First-principles data

GGA-PBE run on HgZnS2 (P3m1, no. 156) finished: reciprocal of the direction-averaged inverse hole effective mass = 0.172 m₀
rev-vdW-DF2 run on Sn2Ti2SSe7 (P3m1, no. 156) finished: atomic volume = 23.8 Å³ per atom